MoSi2-type Hf2Cu in I4/mmm, (107)-oriented surface | r2SCAN meta-GGA | surface energy: 2.09 J/m2
Ca3Zr2O7 in I4/mmm, (110) surface | r2SCAN meta-GGA | surface energy: 0.60 J/m2
Sc2NbN3 in P-3m1, (01-12)-oriented surface | r2SCAN meta-GGA | surface energy: 1.42 J/m2
ordered K0.5Na0.5MgSi2O5F in C2/m, (001)-oriented surface | DFT (PBEsol) (remark: may be polar) | surface energy: 0.93 J/m2
Sc4OsPt3 in Im-3m, (211)-oriented surface | r2SCAN meta-GGA | surface energy: 1.75 J/m2
ordered Li3Ta0.5Nb0.5Te4 in P-4m2, (110)-oriented surface | r2SCAN meta-GGA | surface energy: 0.20 J/m2
Cu2ZnSiTeSe3 in P1, (100)-oriented surface | r2SCAN+rVV10 | surface energy: 0.56 J/m2
Na2Cu2HfS4 in C2/m, (40-3)-oriented surface | r2SCAN meta-GGA | surface energy: 0.45 J/m2
Er7FeI12 in R-3, (11-20) surface | r2SCAN meta-GGA | surface energy: 0.10 J/m2
Ba2Cu2ThS5 in C2/m, (100) surface | r2SCAN meta-GGA | surface energy: 0.53 J/m2
Ce2Zr2O7 (cerium zirconate) in Fd-3m, (111)-oriented surface | r2SCAN meta-GGA (remark: may be polar) | surface energy: 1.18 J/m2
ZnAl2GeN4 in Pmn21, (100) surface | r2SCAN meta-GGA | surface energy: 2.21 J/m2
1T-LiTiS2 in P-3m1, (10-10) surface | r2SCAN+rVV10 | surface energy: 0.86 J/m2
ordered InAs0.5P0.5 in I-42d, (102)-oriented surface | r2SCAN+rVV10 | surface energy: 0.77 J/m2
In3SbS6 in P21/m, (001)-oriented surface | r2SCAN+rVV10 | surface energy: 0.35 J/m2
hexagonal strontium aluminate in P63, (10-10)-oriented surface | r2SCAN meta-GGA | surface energy: 1.61 J/m2